compound & case & method & remark & result \\
\hline
diamond-cubic Ge & Mo_i & DD-RSH-CAM & - & distance from the Mo atom to its nearest neighbour, Ge (charge +1) 2.47 Å; distance from the Mo atom to its nearest neighbour, Ge (charge 0) 2.47 Å \\
orthorhombic GeSe & Mo_Ge & r²SCAN+rVV10 & this charge state isn't settled & distance from the Mo atom to its nearest neighbour, Ge (charge -2) 2.47 Å; displacement of the Mo atom from the lattice site (charge -2) 0.89 Å \\